amorphous Al2O3 with 7.2 OH per nm², reaction MoOF4 → MoOF3* + F* at a full inhibitor layer of (dimethylamino)trimethylsilane (bound by SiMe3(NMe2) + H* → SiC3H9* + C2H7N; 2.7 per nm²), 1.11 nm² cell, gas at 10 Pa by transition-state theory on rev-vdW-DF2//r²SCAN+rVV10 (remark: not checked against measurements; from a constrained structure, not a true saddle; one patch of a glass that a learned potential made; the product can fall back, so it assumes a further step that takes 1 s; the slab has a lower form; with estimated vibrations) => log10 of the net rate per site in s⁻¹ at 250 °C, ignoring competing reactions -14.9, log10 of the net rate per site in s⁻¹ at 400 °C, ignoring competing reactions -14.7, log10 of the net rate per site in s⁻¹ at 550 °C, ignoring competing reactions -14.6
methylated a-SiO$_2$ slab modeling SiOCH, bearing 2.8 Si-CH$_3$ groups and 1.4 OH groups per nm², reaction [C4H12NSi]* + Ru(chd)(CO)3 → [C4H12NSi]Ru(chd)(CO)2* + CO (Ru(chd)(CO)3 = tricarbonyl(1,3-cyclohexadiene)ruthenium) at a full inhibitor layer of bis(dimethylamino)dimethylsilane (bound by SiMe2(NMe2)2 + H* → SiC4H12N* + C2H7N; 0.7 per nm²), 10 Pa gas pressure, 1.45 nm² cell by transition-state theory on ωB97M-V//r²SCAN+rVV10 (remark: not checked against measurements; an unconfirmed saddle; one patch of a glass that a learned potential made; the slab may have a lower form; with estimated vibrations) => log10 of the net rate per site in s⁻¹ at 150 °C, ignoring competing reactions -15.4, log10 of the net rate per site in s⁻¹ at 250 °C, ignoring competing reactions -12.7, log10 of the net rate per site in s⁻¹ at 350 °C, ignoring competing reactions -10.9